Simulation summary

## aluminum tungsten oxide Al2WO6 [P42/mnm], Mo replacing W, 1/4 substitution
DD-RSH-CAM results
theoretical max. energy gap near E_F: 3.776 eV
theoretical HOMO-LUMO energy gap ΔE_HL: 3.776 eV

## Ge6 S1 Se4 Te1 [P1], Bi replacing Te, 1/4 substitution
hybrid DFT (HSE06) results
remark: doubtful: it relaxed to a cell whose proportions differ from the given one's by over 8%
theoretical max. energy gap near E_F: 0.252 eV
theoretical HOMO-LUMO energy gap ΔE_HL: 0.000 eV

## Cs2AgNbSe4 [C2/c], I substituting for Se, 1 in 16
DD-r²SCANH results
remark: doubtful
theoretical max. energy gap near E_F: 2.176 eV

## ordered Mg0.25Cd0.75S [P-4m2]
hybrid DFT (HSE06) results
theoretical max. energy gap near E_F: 2.575 eV
theoretical HOMO-LUMO energy gap ΔE_HL: 2.575 eV

## hafnium tin platinum selenide HfSnPtSe6, neutral Se antisite on the Pt site in a sheet, periodic cell with 36 atoms
hybrid DFT (HSE06) results
theoretical max. energy gap near E_F: 1.509 eV
theoretical HOMO-LUMO energy gap ΔE_HL: 1.509 eV

## F3 H1 Na4 [Pm-3m]
v2-sregTM results
theoretical max. energy gap near E_F: 5.359 eV
theoretical HOMO-LUMO energy gap ΔE_HL: 5.359 eV

## rubidium thallium sulfide RbTlS [P3m1], Se replacing S, 1/9 substitution
hybrid DFT (HSE06) results
theoretical max. energy gap near E_F: 2.131 eV
theoretical HOMO-LUMO energy gap ΔE_HL: 2.131 eV

## In6GaAs7 [I-4m2]
hybrid DFT (HSE06) results
theoretical max. energy gap near E_F: 0.415 eV
theoretical HOMO-LUMO energy gap ΔE_HL: 0.415 eV